Computed values

## W2Se3S, sheet, +1% uniaxial strain along a shortest lattice vector
WC results
EA: 3.84 eV

## ordered Cd0.5Zn0.5I2, nanosheet
DFT-HSE06 results
EA: 3.72 eV

## ordered AsSbS1.5Te1.5, nanosheet
SCAN results
EA: 4.59 eV

## vanadium oxymonochloride, nanosheet, biaxially strained in plane by +1%
r2SCAN+rVV10 results
EA: 5.58 eV

## ordered BiAsSe0.5TeS1.5, nanosheet
DFT-PBE results
remark: doubtful
EA: 4.96 eV

## Ge1 Sb2 Se4, nanosheet
HSE06@PBE results
remark: doubtful
EA: 4.57 eV

## HSnPO3, sheet, +2.25% uniaxial strain in its plane, at right angles to a shortest lattice vector, other dimensions held
DFT-PBEsol results
EA: 2.04 eV

## ordered In0.75Ga0.25Te, nanosheet
HSE06@PBE results
remark: doubtful
EA: 3.68 eV